| Crystal | Space group | Case | Theory | Result |
|---|---|---|---|---|
| HfWN$_2$ | P$\bar{6}$m2 | [1$\bar{1}$00] axis strained uniaxially by +1.5% | r²SCAN | electronic density of states near the Fermi level (within about 0.2 eV) 0.309 states/eV per atom; strain-induced change in total energy 1.708 meV/atom; uniaxial tensile stress (negative in compression) 3.251 GPa |
| BaHfH$_6$ | R$\bar{3}$m | - | r²SCAN | electronic density of states near the Fermi level (within about 0.2 eV) 0.068 states/eV per atom |